DFT results

PBEsol ΔSCF on r²SCAN+rVV10 geometries run on uncovered (111) face of copper, Cl atom (bonded to 3 Cu of the surface; one of 3 alike) of reacted AsCl3 (split into As (on Cu) and 3 × Cl (on Cu)), adsorbed at an areal density of 1.14/nm² (remark: its lab check passed, but had no case like this; other products may be lower) finished: Fermi-referenced Cl 2p3/2 XPS binding energy calibrated to a single measured peak = 198.39 eV